{"formula": "Au₂InSb", "sg": "Pmmm", "xc": "DFT (LDA)", "lowest ω_opt(Γ) (< 0 if imaginary) [cm-1]": 13.07}
{"formula": "cobalt(III) bromide", "sg": "C2/m", "xc": "rVV10", "lowest ω_opt(Γ) (< 0 if imaginary) [cm-1]": 75.40}
{"formula": "sperrylite (platinum diarsenide)", "xc": "DFT-PBEsol", "lowest ω_opt(Γ) (< 0 if imaginary) [cm-1]": 101.1, "directionally averaged lattice thermal conductivity κL at 300 K [W/mK]": 29.11, "directionally averaged lattice thermal conductivity at 300 K without isotope scattering [W/mK]": 29.27, "experiment": "thermal conductivity = 40 W/(m K) (300 K)"}
{"formula": "Cd4HgSTe4", "sg": "R3m", "xc": "Stillinger-Weber (force field)", "lowest ω_opt(Γ) (< 0 if imaginary) [cm-1]": 28.99}
{"formula": "MnO₆Pb₂Te", "sg": "Fm3̄m", "xc": "vdW-DF2", "remark": "not the ground state; doubtful", "lowest ω_opt(Γ) (< 0 if imaginary) [cm-1]": -207.6}
{"formula": "fluorite-type platinum dialuminide", "case": "applied [001]–[110] shear of +1.12%", "xc": "DFT-r2SCAN", "lowest ω_opt(Γ) (< 0 if imaginary) [cm-1]": 236.0}
{"formula": "CaGe₂YZn₂", "sg": "P3̄m1", "case": "at the lattice parameters of CaYCu₂Ge₂", "xc": "DFT-HSE06", "lowest ω_opt(Γ) (< 0 if imaginary) [cm-1]": 64.81}
{"formula": "bromine chloride", "sg": "Cmcm", "case": "(100)-plane biaxial strain: +1%, cell clamped out of plane", "xc": "HSE06+D3", "lowest ω_opt(Γ) (< 0 if imaginary) [cm-1]": -133.3}